Simulation summary

epsilon-FeSi (P213)
functional: revTPSS
cell volume per atom: 10.6 Å^3/atom